First-principles data

Task: estimate the DD-PBE0 on HSE06 geometries result for a Zn substitutional adjacent to a C substitutional in diamond cubic elemental silicon (charge -1, spin 1/2, about Cs symmetry, nucleus: Si with 4 Si at 2.36 to 2.37 Å, 3.88 Å from the atom with the most spin, mean of 2 alike).
Answer: net spin on the atom (in its Voronoi cell) 0.016 electrons

Task: estimate the r2SCAN result for an O atom (bonded to 1 In and 2 Ga; 2.90 Å from the defect) at an O vacancy (charge 0; the missing O was bonded to 2 In and 2 Ga; nearest metals Ga at 1.8 Å, In at 1.8 Å, Ga at 2.2 Å, In at 2.8 Å and Ga at 3.5 Å) in indium gallium oxide (amorphous, 1 In per 2 Ga) (remark: not checked against measurements; a learned potential made the glass; includes a lasting rearrangement of the glass; with the core hole its sign may differ).
Answer: initial-state O 1s binding-energy shift (relative to its element's mean in the defect-free film) -0.02 eV and initial-state O 1s binding-energy shift (relative to the same atom without the defect) 0.39 eV

Q: What does r2SCAN + defect scattering theory give for a Te substitutional in elemental rhodium in Fm-3m, cubic?
A: The residual resistivity in the dilute limit is 3.80 μΩ cm per at.%.

Task: estimate the scalar-relativistic r2SCAN result for an isolated pair of neutral Sb and Tl atoms (lowest electronic state found, relative to the separate atoms) (remark: not checked against measurements; lacks spin-orbit coupling, which matters here).
Answer: interaction energy (1.2 Å apart) 145.6 eV, interaction energy (1.3 Å apart) 93.95 eV, interaction energy (1.4 Å apart) 60.95 eV, interaction energy (1.5 Å apart) 39.64 eV, interaction energy (1.6 Å apart) 25.70 eV and interaction energy (1.8 Å apart) 10.41 eV

Task: estimate the LDA + Kubo-Greenwood on PBEsol geometries result for randomly located nitrogen interstitial defects (N_i) in titanium disilicide in Fddd, orthorhombic (11.9 defects per 100 lattice sites, static lattice, directionally averaged) (remark: not checked against measurements; a cell changed shape, which a film might not allow).
Answer: residual resistivity 163 μΩ cm and residual resistivity per defect concentration 14 μΩ cm per % of sites

Task: estimate the r2SCAN+rVV10//rev-vdW-DF2 result for the reaction Mo((CH3)3CN)2Cl2* + B* → Mo((CH3)3CN)2Cl* + BCl* on Mo(110) (remark: this method puts whole depositions too far uphill).
Answer: reaction energy (each species adsorbed separately) 0.69 eV

Q: What does scalar-relativistic r2SCAN give for an isolated pair of neutral Cl and Y atoms (lowest electronic state found, spin-unrestricted)?
A: The net number of unpaired spins (2 Å apart) is 0.00 and the net number of unpaired spins (2.2 Å apart) is 0.00.

Q: What does r2SCAN on HSE06 geometries give for Pb at the Si position in alpha-quartz silicon(IV) oxide (charge +1, spin 1/2, about C1 symmetry, nucleus: Pb with 4 O at 1.97 to 2.21 Å, part of the defect, 2.21 Å from the atom with the most spin) (remark: HSE06, which gave the structure, may spread the hole too far)?
A: The net spin on the atom (in its Voronoi cell) is -0.006 electrons.

Q: What does r2SCAN+rVV10 give for tetragonal (P42/nmc) ZrO2 with Sc on 6.25% of the cation sites and compensating vacancies on 1.56% of the O sites (stress-free, one quasi-random Zr30Sc2O63 cell) (remark: not checked against measurements)?
A: The mean optical permittivity is 5.07.

Task: estimate the r2SCAN+rVV10 result for a substrate-free ZrO2 film with a thickness of 5 cation layers, cut parallel to the (111) plane of the polar Pca21 crystal (polar c axis, coverage of 4 HF per 46 Å² on each face) (remark: not checked against measurements; includes the effect of the field from its faces' net charge).
Answer: excess stress per face along the cell's 7.17 Å edge (positive if tensile) -1.34 N/m, excess stress per face perpendicular to the cell's 7.17 Å edge (positive if tensile) 0.26 N/m and magnitude of the shear excess stress per face along the cell's 7.17 Å edge 0.24 N/m

Task: estimate the r2SCAN + Kubo-Greenwood on PBEsol geometries result for Ta30Ti45N25 as a non-crystalline solid (simulated melt quench, clamped nuclei) (remark: this method missed its lab check on glasses; one sample is partly crystalline; a learned potential made the glass).
Answer: residual resistivity 201 μΩ cm

Task: estimate the binary-encounter-Bethe (BEB) theory on Hartree-Fock orbitals with an ωB97M-V threshold result for gaseous NEt3 (name: triethylamine).
Answer: peak total electron-impact ionization cross section 18.5 Å²

Q: What does PBE0-D3(BJ) on r2SCAN+rVV10 geometries give for the reaction Si-O + H2O → Si-OH + H-O of one molecule with one Si-O bond in fluorinated silica glass (SiOF) at 7 at.% F (simulated as Si36F8O68) (mean from a sample of 3 typical bonds) (remark: the same calculation in r2SCAN+rVV10 missed its lab check on reaction energies; the glass is a bond-switching model)?
A: The reaction energy (from the free gas and the empty glass, negative if favourable) is 0.41 eV.

Task: estimate the r2SCAN+rVV10 with HSE06 band edges result for interstitial Na in ordered In0.75Al0.25As in P-43m, cubic (ordered phase of the alloy) (remark: a lower state may be missing).
Answer: highest stable charge 1 e and lowest stable charge 0.00 e

Task: estimate the transition-state theory on optB88-vdW//r2SCAN+rVV10 result for bis(cyclopentadienyl)ruthenium adsorbed on Ru(0001) with a (2×2) overlayer of 0.25 ML O in hcp hollow sites (cell footprint 1.01 nm², gas pressure set to 10 Pa) (remark: not checked against measurements).
Answer: log10 of the equilibrium fractional coverage by the intact molecule, ignoring reactions (250 °C) -3.8

Task: estimate the r2SCAN result for gallium monoarsenide in F-43m, cubic (tensile axis ∥ [100], all other σij = 0).
Answer: transverse strain (along [010], at 30% tensile strain) -5.0 %, transverse strain (along [010], at 32.5% tensile strain) -5.5 % and transverse strain (along [010], at 35% tensile strain) -6.2 %

Task: estimate the optB88-vdW//rev-vdW-DF2 result for cyclo[CCHCHCHCH] adsorbed on Si-terminated ZrSi2(021) (axes c < a < b) (remark: the same calculation in rev-vdW-DF2 missed its lab check).
Answer: formation energy (against CH4(g) and H2(g)) 5.01 eV

Task: estimate the HSE06 (relaxed in HSE06) result for O_i in a-In-Ga-Zn-O (In:Ga:Zn = 3:1:2) (EF at the CBM, referenced to ½O2) (remark: a learned potential made the glass; not checked against measurements, and a related check on crystals missed).
Answer: standard deviation over sites of the formation energy (charge 0) 0.25 eV, standard deviation over sites of the formation energy (charge -1) 0.24 eV and standard deviation over sites of the formation energy (charge -2) 0.26 eV

Task: estimate the HSE06 ΔSCF on r2SCAN geometries result for an In atom (with a share of the trapped electrons; neighbours O at 2.12, 2.14, 2.19, 2.36 and 2.64 Å; nearest metal In at 2.84 Å; 1.74 Å from the defect) at an O vacancy (charge 0; the missing O was bonded to 2 In and 1 Ga; nearest metals In at 1.7 Å, In at 1.7 Å, Ga at 2.6 Å, Ga at 3.1 Å and Ga at 3.3 Å) in indium gallium oxide (amorphous, 2 In per 1 Ga) (remark: not checked against measurements; a learned potential made the glass; it may ionize in a larger cell).
Answer: core-level In 3d binding-energy shift (relative to its element's mean in the defect-free film) -0.77 eV

Q: What does PBE0-D3(BJ) give for gaseous SiH3Br?
A: The dipole moment is 1.25 D, the HOMO energy is -8.46 eV, the calculated HOMO-LUMO gap is 7.80 eV, the zero-point energy is 67.2 kJ/mol and the standard entropy at 298 K is 263 J/(mol K).

Q: What does rev-vdW-DF2 give for AlMe3 adsorbed on bare CoSi2(111), ending in a Si-Co-Si trilayer (non-dissociative adsorption, θ = 0.91 nm⁻²) (remark: not checked against measurements; counts from the monomer, though the vapour can be largely dimers; at best metastable, as a reacted form is lower in r2SCAN+rVV10)?
A: The adsorption energy (negative if bound) is -0.64 eV.

Q: What does r2SCAN+rVV10 give for the reaction Al-O + NH3 → Al-NH2 + H-O of one molecule with one Al-O bond in HfAl2O5 with an amorphous structure (in the product formed at one 1.8 Å bond chosen for its low-lying saddle point, between the attacked Al (bonded to 4 O) and the leaving O (bonded to 3 Al, at 120° and 131° to the bond)) (remark: a learned potential made the glass; other bonds change too)?
A: The Bader charge of the attacked Al is 2.49 e, the Bader charge of the leaving O is -1.51 e, the Bader charge of the molecule's N is -1.65 e and the Bader charge of the transferred H is 0.64 e.

Task: estimate the PBEsol with spin-orbit coupling result for an SnS-type monolayer of SnS (at -4% biaxial strain, relaxed from a polar start) (remark: not checked against measurements; it has no polar well).
Answer: valence band maximum relative to the vacuum above (at 0.71 of the way from Γ to X) -4.421 eV and conduction band minimum relative to the vacuum above (at Γ) -3.279 eV

Task: estimate the r2SCAN+rVV10 result for In-doped wurtzite Al0.75Sc0.25N with In on 2.08% of cation sites (fully relaxed, single Al35Sc12InN48 SQS).
Answer: mean Born effective charge of Al (perpendicular to c) 2.61 e, mean Born effective charge of Al (along c) 2.73 e, mean Born effective charge of Sc (perpendicular to c) 2.98 e, mean Born effective charge of Sc (along c) 3.24 e, mean Born effective charge of In (perpendicular to c) 2.68 e and mean Born effective charge of In (along c) 2.76 e